Computed values

DFT-r2SCAN gives Cd₂SSe in I4₁/amd ((001)-plane biaxial strain: -0.75%) an εzz (z normal to the (001) plane) of 0.604 %.
PET-OMat-S (machine-learned potential) gives PbSc₃ in P6₃/mmc a volume per atom of 23.8 Å³/atom.
MACE-MPA-0 (machine-learned potential) predicts that TiMoCN in P4mm has a heat of formation of -0.77 eV per atom.
Stillinger-Weber (force field) predicts that ZnHg4SSeTe3 in Cm (remark: without LO-TO splitting) has a highest-frequency Γ mode without LO–TO splitting of 395 cm-1.